Computed values

A sheet of ZrPt3SeS7 was studied in GFN1-xTB (tight binding) (remark: doubtful: the cell and its end members may not have kept one structure), where its energy of mixing from Pt4SeS7 and Zr4SeS7 as such sheets equals -113.1 meV/atom. Within PBE, a sheet of Zr₃PtSeS₇ (remark: doubtful: the cell and its end members may not have kept one structure) is found to have an energy of mixing from Pt4SeS7 and Zr4SeS7 as such sheets of 71.48 meV/atom.